Computed values

Crystal & System & Theory & Remark & Result \\
\hline
monolayer GaSe-type InS on a polar α-In2Se3-type In2S3 monolayer & commensurate 1×1-on-1×1 stacking, mismatch taken up by the polar layer, P pointing into the GaSe-type InS placed on the fourfold-coordinated face & HSE06 on r²SCAN+rVV10 geometries & not checked against measurements & computed electronic band gap 1.73 eV \\
polar orthorhombic (Pca21) Hf0.5Zr0.5O2 & (101) film at -2% biaxial strain, one quasi-random Hf16Zr16O64 cell, lowest unconstrained path found for polarization reversal in 32 formula units & HSE06 on r²SCAN+rVV10 geometries & - & computed electronic band gap (at the transition state) 5.82 eV \\
a bilayer of PtSSe (S-Pt-Se from the bottom) on PtSe2 in AbC AbC stacking & sites lettered from the bottom, anions in capitals, strained to a common lattice & DFT (LDA) & not checked against measurements & computed electronic band gap 0.18 eV \\
TaOBrI monolayer adopting the NbOI2 structure, bridging Br and I alternating, metals dimerized across Br & energy-minimized from a polar starting model & HSE06 on r²SCAN+rVV10 geometries & not checked against measurements; it has no polar well & computed electronic band gap 1.76 eV \\